DFT results

Q: What does DD-r²SCANH with spin-orbit coupling give for low-temperature lead tetroxide?
A: The calculated bandgap is 2.63 eV.
As measured, Pb3O4 (red lead, P42/mbc) has a band gap of 2.25 eV.

Q: What does r²SCAN+rVV10 give for orthorhombic Ni<sub>3</sub>GeS<sub>5</sub> in Pmn2<sub>1</sub>, No. 31?
A: The density is 4.55 g/cm3, the E<sub>hull</sub> (compound itself excluded from the hull) is 33 meV per atom, the cohesive energy per atom is 4.24 eV atom⁻¹ and the DOS(E<sub>F</sub>) is 0.17 per eV per atom.

Task: estimate the r2SCAN meta-GGA result for triclinic MoRuPdO<sub>6</sub> in P-1, No. 2 (remark: the magnetic order is undecided).
Answer: maximum local moment m<sub>max</sub> 1.03 Bohr magnetons, saturation magnetisation μ_0M_s 0.11 T, magnitude of the spin polarization at the Fermi level 99 % and magnetic energy difference ΔE = E<sub>other</sub> − E<sub>FM</sub> (lowest-energy other order) -3 meV per magnetic atom

Task: estimate the r²SCANh result for monoclinic GaLi<sub>5</sub>S<sub>4</sub> in P2<sub>1</sub>/m, No. 11.
Answer: calculated bandgap 4.01 eV